formula  symmetry  method  remark  top zone-centre optical mode [cm-1]
MnFe₂Ni₃  Pmmm  PET-OMat-S (machine-learned potential)  without LO-TO splitting  277